Computed values

MACE-MPA-0 (machine-learned potential) gives Cu4HfZrTe6 (space group Cm) a shear modulus (Hill average) of 18.13 GPa, a Young's modulus (Hill average) of 45.60 GPa, a highest zone-centre vibration of the computed cell of 199.3 cm⁻¹, an energy of mixing from Cu2HfTe3 and Cu2ZrTe3 in the C2/m structure of -0.399 meV/atom, a Poisson's ratio (Hill average) of 0.258 and a longitudinal speed of sound in a polycrystal of 2.825 km/s. r2SCAN+SOC gives an Ir-on-Pt substitution ($\mathrm{Ir_{Pt}}$) (next to 4 Ge, 3 Pd and 3 Pt) in trigonal PdPt$_2$NiGe$_2$ (space group P3m1, trigonal) (1 in 12) a density of states within about 0.4 eV of the Fermi level of 0.352 states/eV per atom. r²SCAN gives tetragonal La$_2$MnZnN (space group P4/mmm, tetragonal) a lattice constant a of 5.289 Å and a lattice constant c of 3.813 Å. GGA-PBEsol gives tetragonal Mg$_2$Y$_3$ (space group P4/mmm, tetragonal) a density of states within about 0.2 eV of the Fermi level of 1.305 states/eV per atom, a shear modulus (Hill average) of 21.87 GPa, a Young's modulus (Hill average) of 55.97 GPa, an elastic constant C11 of 58.46 GPa, an elastic constant C12 of 33.85 GPa and an elastic constant C13 of 36.73 GPa. r²SCAN gives the (010) surface plane of orthorhombic TiWB$_2$ (space group Pmc2$_1$, orthorhombic) (9.0 Å film) a mean distance to the nearest neighbour of 2.042 Å, a distance between the film's outermost nuclei of 7.632 Å and a shortest distance between two atoms of 1.760 Å. GGA-PBEsol predicts that a thin film exposing the (001) face of AuCuIn (about 14 Å thick (on the ordered crystal's own axes), with Sn for the outermost In) has a mean distance to the nearest neighbour of 2.693 Å, a height between the outermost atoms of 11.17 Å and a distance from a replaced site to the nearest atom of the rest of the film of 2.811 Å. HSE gives a Cu-on-Mg substitution ($\mathrm{Cu_{Mg}}$) in trirutile-type MgTa$_2$O$_6$ (1 in 4) a calculated gap between filled and empty levels of 3.311 eV, a net spin moment of the cell of 1 μB and a largest spin moment on one atom of 0.783 μB. EAM (force field) gives FeCo3Ni12 (space group Amm2) a bulk modulus of 176 GPa.